{"compound": "γ-Nb₄N₃", "space_group": "I4/mmm", "system": "cadmium substituting for niobium (5-fold site), 1 out of 20", "method": "r2SCAN", "energy of substitution [eV]": 3.14}
{"compound": "LuSeO₃F(010) slab", "space_group": "P2₁/m", "system": "3.4 Å thick", "method": "HISS", "theoretical bandgap energy [eV]": 5.74}